r2SCAN run on CaNb2AlC2 (P63/mmc) finished: theoretical energy band gap = 0.00 eV
r2SCAN run on Ho1 Zn3 (No. 62) finished: enthalpy of formation = -0.41 eV/atom
an independent-particle absorption spectrum (r2SCAN, shifted to HSE06's gap) run on Ca3Sn12(BO3)10 (P-1) finished: birefringence value (Δn) at λ = 589 nm = 0.116, refractive index at 589 nm = 1.98, theoretical blueshift of the optical absorption onset from the electronic band gap = 0.11 eV
r2SCAN run on Ag2 I2 Pb1 Se1 (No. 160) finished: average volume per atom = 33.2 Å³/atom
HSE06 run on Br6 Hg1 Pb2 (No. 12) finished: theoretical energy band gap = 3.04 eV
PBEsol run on Ge2 O9 Sr2 Te1 (No. 23) finished: enthalpy of formation = -1.98 eV/atom
Boltzmann transport with scattering in proportion to the density of states (r2SCAN's bands fitted to HSE06's, with spin-orbit coupling) run on NbCl5 (C2/m), temperature: 300, bands: hse06, doping: 19 finished: thermoelectric power for 10¹⁹ electrons/cm³ at 300 K in the DOS scattering model = -426 μV K⁻¹, thermoelectric power for 10¹⁹ holes/cm³ at 300 K in the DOS scattering model = 453 μV K⁻¹
HSE06 run on F5 Hg2 O1 Ta1 (No. 2) finished: theoretical E_g (direct) = 4.27 eV